First-principles data

transition-state theory on HSE06-D3(BJ)//r2SCAN+rVV10 predicts that the reaction Ru(cymene)(chd·H)* + H2 → RuH(cymene)(chd·H)* + H* (with that H on an atom that held the fragment) on amorphous HfO2 with 6.7 OH/nm² after O-H* + Ru(cymene)(chd) → O-Ru(cymene)(chd·H)* (lateral cell area 1.19 nm², under 10 Pa of gas) (remark: not checked against measurements; a by-product's leaving isn't counted; a lower path may exist; a product has no bond to the surface, and might desorb; one patch of a glass that a learned potential made; other bonds change too; with estimated vibrations) has a log10 of the net rate per site in s⁻¹, ignoring competing reactions (150 °C) of -13.6, a log10 of the net rate per site in s⁻¹, ignoring competing reactions (250 °C) of -10.2, a log10 of the net rate per site in s⁻¹, ignoring competing reactions (350 °C) of -7.9 and a log10 of the net rate per site in s⁻¹, ignoring competing reactions (450 °C) of -6.3.

transition-state theory on optB88-vdW//r2SCAN+rVV10 gives the reaction C6H15Si* + H2 → C6H16Si + H* at a full inhibitor layer of butyl(dimethylamino)dimethylsilane (bound by SiMe2(nBu)(NMe2) + H* → SiC6H15* + C2H7N; 2.1 per nm²) on amorphous SiO2 film surface with an areal OH density of 4.1/nm² (lateral cell area 1.45 nm², under 10 Pa of gas) (remark: r2SCAN+rVV10 missed its lab check on layers' densities and losses; one patch of a glass that a learned potential made; the slab has a lower form) a Arrhenius activation energy of the reaction from the adsorbed state (250 °C) of 2.50 eV, a log10 of the rate constant of the reaction from the adsorbed state in s⁻¹ (250 °C) of -12.8, a log10 of the reverse rate constant in s⁻¹ (250 °C) of 0.8, a log10 of the rate constant of desorption of the gaseous product in s⁻¹ (250 °C) of 11.5 and a log10 of the reaction probability per collision (250 °C) of -27.2.

optB88-vdW//r2SCAN+rVV10 gives the reaction C12H28NSi* → CH3* + C11H25NSi* at a full inhibitor layer of (dimethylamino)dimethyl(octyl)silane (bound by SiMe2(nOct)(NMe2) → SiC12H28N* + ½ H2; 1.1 per nm²) on TiN(100) (clean surface) (slab cell with a surface area of 1.78 nm²) (remark: r2SCAN+rVV10 missed its lab check on layers' densities and losses; a higher saddle may lie on the way; the saddle may be that of another motion) an activation barrier of 1.91 eV.

transition-state theory on r2SCAN+rVV10 gives the reaction [C4H9S]* + Si(OH)(OtBu)3 → OH* + [C4H9S]Si(OtBu)3 (Si(OH)(OtBu)3 = tris(tert-butoxy)(hydroxy)silane) at a full inhibitor layer of butanethiol (bound by BuSH → C4H9S* + ½ H2; 6.1 per nm²), less one molecule per cell, on W (110), bare (lateral cell area 1.48 nm², under 10 Pa of gas) (remark: not checked against measurements; a surface atom is drawn up, over an unknown barrier; an inhibitor lifts off the surface, over an unknown barrier; from a constrained structure, not a true saddle; the reference layer relaxed to a lower form; with estimated vibrations) a log10 of the prefactor of the reaction from the adsorbed state in s⁻¹ (250 °C) of 11.5 and a log10 of the rate constant of the reaction from the adsorbed state in s⁻¹ (250 °C) of -77.2.

r2SCAN+rVV10 gives the reaction Ru(C6H6)(chd) → C12H13Ru* + H* (by C-H scission; Ru(C6H6)(chd) = (benzene)(1,3-cyclohexadiene)ruthenium) at a full inhibitor layer of aniline (bound by aniline → C6H6N* + ½ H2; 5.4 per nm²), less one molecule per cell, on Cu (111), bare (slab cell with a surface area of 1.48 nm²) (remark: an unconfirmed saddle) a Bader charge of the reacting Cu atom at the transition state of 0.33 e, a Bader charge of the reacting C atom at the transition state of -0.23 e and a Bader charge of the reacting H atom at the transition state of -0.08 e.

transition-state theory on optB88-vdW//r2SCAN+rVV10 gives triethylaluminium adsorbed on a full inhibitor layer of butanethiol (bound by BuSH → C4H9S* + ½ H2; 5.7 per nm²), less one molecule per cell, on Ru (0001), bare (lateral cell area 1.57 nm², under 10 Pa of gas) (remark: not checked against measurements; with estimated vibrations) a log10 of the equilibrium fractional coverage by the intact molecule, ignoring reactions (250 °C) of -7.8.